With r²SCAN+rVV10, we obtain for Nb3 Sb1 Te3 (P6_3/m) a magnetic moment per atom of 0.00 μ_B/atom.
With r²SCAN+U, we obtain for As1 Ni1 O4 (P3_121) (remark: the magnetic order is undecided) a magnetic moment per atom of 0.50 μ_B/atom.
With r²SCAN+rVV10, we obtain for Pb3 Se3 Te2 Tl4 (R-3m) a magnetic moment per atom of 0.00 μ_B/atom.
Calculations on F7 Ge1 Li1 Th1 (P1) with r2SCAN meta-GGA yield a magnetic moment per atom of 0.00 μ_B/atom.
Calculations on Al2 Tc1 (P6_422) with r2SCAN meta-GGA yield a magnetic moment per atom of 0.00 μ_B/atom.
With r2SCAN meta-GGA, we obtain for In1 Pd2 Zr1 (Fm-3m) a magnetic moment per atom of 0.00 μ_B/atom.
With r2SCAN meta-GGA, we obtain for Ag1 H1 S1 (P2_12_12_1) a magnetic moment per atom of 0.00 μ_B/atom.
Calculations on Nb1 Sc1 Zr1 (I4mm) with GGA-PBEsol yield a magnetic moment per atom of 0.00 μ_B/atom.
With r²SCAN+rVV10, we obtain for Cl3 Cs1 Sn1 (R3c) a magnetic moment per atom of 0.00 μ_B/atom.
Calculations on F6 Rb2 Tc1 (P-3m1) with r2SCAN meta-GGA yield a magnetic moment per atom of 0.00 μ_B/atom.
With r2SCAN meta-GGA, we obtain for Au1 Rh1 Sn2 Th2 (P6_3mc) a magnetic moment per atom of 0.00 μ_B/atom.
Calculations on Be1 H3 K1 (Pnma) with r²SCAN+rVV10 yield a magnetic moment per atom of 0.00 μ_B/atom.
Calculations on Co1 Se1 (P6_3/mmc) with GGA-PBEsol yield a magnetic moment per atom of 0.00 μ_B/atom.
With r2SCAN meta-GGA, we obtain for Cr2AsP3 (P21) a magnetic moment per atom of 0.00 μ_B/atom.
Calculations on Ga2 Mn1 Tc1 (Fm-3m) with r2SCAN meta-GGA yield a magnetic moment per atom of 0.00 μ_B/atom.
With r²SCAN+U, we obtain for Co1 F9 V1 (P1) a magnetic moment per atom of 0.00 μ_B/atom.